compound, symmetry, system, theory, remark, result
O at an interstitial site in amorphous In-Ga oxide (In:Ga = 1:2 at. ratio), -, "relative to (1/2)O2 with E_F at the CB minimum, site whose relaxed q = 0 state is a peroxy group, bonds in Å: first O to Ga 1.95 and In 2.18, second O to In 2.14 and 2.15", HISS, "a learned potential made the glass; not checked against measurements, and a related check on crystals missed; one site in one model; includes a lasting rearrangement of the glass", defect formation energy E^f[X^q] for q = -2 -2.31 eV
gallium monoarsenide (GaAs), F-43m, "C_As at the (110) APB, after in-plane rigid-body translation from the ideal structure, charge state -1, relative to the same site in the bulk", HSE06 on r2SCAN geometries (VASP), not checked against measurements; the reference site may not be converged, "site energy at 1.1 Å from the fault center with 1 As and 3 Ga neighbors 0.097 eV; segregation energy at a site with 4 gallium neighbours, 3.0 Å from the fault centre -0.077 eV"
SiHCl3* → SiHCl2* + Cl* on Si-precovered Ni/Si-terminated NiSi(111) (2.6 Si/nm²), -, A = 1.16 nm², rev-vdW-DF2, not checked against measurements, "reaction energy E_rxn, non-interacting separate adsorbates -0.75 eV"
"Si-centred dangling bond with O₂Si back-bonds near the interface of SiO2 on Si(001), model #2", -, "0.9 Å into the amorphous SiO2 from interface 1, total charge 0, reaction: Si-H → bare Si + H in a nearby bond", RPBE, one path at one site in one model; the same calculation in HSE06 missed its lab check, reaction energy (negative = exothermic) 2.52 eV
α-cristobalite SiO2(101) with 4.9 single silanols per nm², -, "reaction O-H* + W(NtBu)2(NMe2)2 → O-W(NtBu)2(NMe2)* + HNMe2 (first ligand exchange), 1.63 nm² cell", rev-vdW-DF2//r2SCAN+rVV10, not checked against measurements, "pre-reaction adsorption energy, negative when bound -1.06 eV; net reaction energy including product desorption, from separated reactants to separated products -1.01 eV; best-site reaction energy including product desorption, from separated reactants to separated products (best of the sites found) -1.18 eV; reaction energy from separated reactants to adsorbed products, before desorption -1.50 eV; desorption energy of the gaseous product 0.49 eV"
overlayer of NH2 on the Mo/N-terminated (001) surface of β-Mo2N, -, A = 1.08 nm², RPBE//rev-vdW-DF2, not checked against measurements, "average formation energy per adsorbate at a coverage of 10.2 nm⁻², relative to gas-phase NH3 and H2 -0.22 eV; average formation energy per adsorbate at a coverage of 11.1 nm⁻², relative to gas-phase NH3 and H2 -0.13 eV; average formation energy per adsorbate at a coverage of 12.0 nm⁻², relative to gas-phase NH3 and H2 0.01 eV"
2H-WS2, P63/mmc, "C on S's site next to a vacancy of W, 2H polytype, at the measured lattice, charge 0, atom: C with 3 S at 1.79 to 1.81 Å and 2 W at 2.21 to 2.62 Å, part of the defect", PBEsol ΔSCF on r2SCAN geometries, such values missed their lab check, C 1s core-level shift with respect to C_S in the -2 charge state 4.77 eV
gas-phase dissociative ionization e⁻ + Mo(NtBu)Me → Mo(NtBu)⁺ + CH3 + 2 e⁻, -, -, ωB97M-V//ωB97X-D3(BJ), not checked against measurements, thermochemical onset at 0 K 8.84 eV